First-principles data

interfacial H interstitial in C54-TiSi2(010) on Si(001) (1.35×10¹⁴ cm⁻²) was studied in HSE06 hybrid DFT (remark: the contact is strongly strained; an idealized interface; the same calculation in r2SCAN failed its lab check), where its E_rel of an interstitial in bulk Si vs. the main interface site equals 1.80 eV, its energy of an interstitial at the interface relative to the main interface site equals 0.00 eV and its energy of the impurity on an interstitial site within the C54-phase TiSi2 interior, measured from the main interface site equals 0.37 eV.
Within r2SCAN+rVV10 with HSE06 band edges, cubic SiC2N4(100) on scheelite-type ZrGeO4(001) is found to have a valence-band offset (SiC2N4 minus ZrGeO4) of 1.21 eV and a conduction-band offset (SiC2N4 minus ZrGeO4) of 0.95 eV.
Within r2SCAN+rVV10, hexagonal Tc(0001) on orthorhombic Cd2GeAs4(100) is found to have a smallest cross-interface atomic separation of 2.44 Å and a dipole-induced potential shift at the interface of -0.35 eV.
A-type Nd2O3(0001) covered by cubic ScSe(100) was studied in r2SCAN+rVV10 with HSE06 band edges (remark: this method failed a lab check: a barrier's change between two metals on one substrate; 4f levels left out), where its n-SBH equals 1.14 eV and its p-SBH equals 4.13 eV.